Task: estimate the rev-vdW-DF2 result for Bi1 Br1 S1 Te1 Zn4 [I4̄m2, No. 119] (remark: doubtful: it relaxed to a cell whose proportions differ from the given one's by over 8%).
Answer: average DOS within approximately ±0.2 eV of the Fermi level 0.414 states/eV per atom

Task: estimate the hybrid DFT (HSE06) result for C3 Cr1 Ti1 W1 [P3m1, No. 156].
Answer: ΔHf -0.25 eV per atom

Q: What does PET-OMat-S (machine-learned potential) give for Nb4 Ta3 [I4/mmm, No. 139] (-1.5% (110) biaxial strain)?
A: The lowest zone-centre optic mode frequency (negative when imaginary) is 27.32 cm-1.

Task: estimate the DFT-PBEsol result for Co5 Ti1 [P6̄2m, No. 189].
Answer: V/N 10.9 Å³ per atom

Task: estimate the HLE17 result for Ir1 Rb1 Se2 [R3̄m, No. 166] (constrained to the KIrSe₂ lattice).
Answer: theoretical smallest direct gap 1.551 eV

Q: What does DFT (LDA) give for TiMo3C2N2 [P-3m1]?
A: The average DOS within approximately ±0.2 eV of the Fermi level is 0.429 states/eV per atom.

When unstrained TiO2 (anatase, I41/amd) is measured, the refractive index is 2.5612 (at 589.3 nm). When unstrained TiO2 (rutile, P42/mnm) is measured, the electronic permittivity is 7.37 (weighted mean over directions).
Task: estimate the DFT-PBEsol result for TiO₂-B (-0.5% axial strain in the [010] direction).
Answer: lowest zone-centre optic mode frequency (negative when imaginary) 124.3 cm-1, direction-averaged optical dielectric constant 6.066 and directionally averaged long-wavelength refractive index 2.463

Task: estimate the WC result for RhGe2 [Fm-3m].
Answer: average DOS within approximately ±0.2 eV of the Fermi level 0.411 states/eV per atom and ⟨vF⟩ 7.238 10⁵ m/s

Q: What does SevenNet-0 (machine-learned potential) give for Nb2 Ta4 W3 [P3̄m1, No. 164]?
A: The incompressibility is 233 GPa.

Q: What does SCAN+rVV10 give for Fe1 Pt2 Sc1 [C2/m, No. 12]?
A: The net spin moment is 0.71 μ_B/atom.

Q: What does mBEEF give for WRu3Ge4 [R3]?
A: The V/N is 14.2 Å³ per atom.

Q: What does DFT-PBEsol give for ordered CdS₀.₂₅Se₀.₂₅Te₀.₅ [P3m1, No. 156]?
A: The Voigt–Reuss–Hill shear modulus is 14.30 GPa, the E_Hill is 38.93 GPa, the C11 is 66.81 GPa, the C12 is 38.88 GPa, the C13 is 33.84 GPa and the C33 is 75.24 GPa.

Task: estimate the DFT (LDA) result for HgZnS2 [Cm].
Answer: hole effective mass (harmonic mean over directions) 0.203 mₑ

Q: What does hybrid DFT (HSE06) give for F4 Rb2 V1 [I4/mmm, No. 139] (-0.5% (001) biaxial strain)?
A: The length of lattice vector a is 4.168 Å, the unit-cell edge length c is 13.99 Å, the mass density is 4.071 g cm⁻³, the mean nearest-neighbour (NN) spacing is 2.304 Å, the min. V–1NN distance is 2.084 Å and the maximum distance from V to its first-shell neighbors is 2.094 Å.

Task: estimate the DFT-PBEsol result for Si3 Sr1 Zn1 [I4mm, No. 107].
Answer: average DOS within approximately ±0.2 eV of the Fermi level 0.295 states/eV per atom, direction-averaged Drude plasma frequency 6.460 eV, Drude plasma frequency for light polarized in the basal plane 7.710 eV, c-axis Drude plasma frequency 2.515 eV, direction-averaged ρλ 12.72 10⁻¹⁶ Ω m² and (ρλ)_ab 9.180 10⁻¹⁶ Ω m²

Q: What does hybrid DFT (HSE06) give for Ge1 Si2 [I4₁/amd, No. 141] (ε = +2% along [100], all other strain components zero)?
A: The theoretical band gap Eg is 0.98 eV.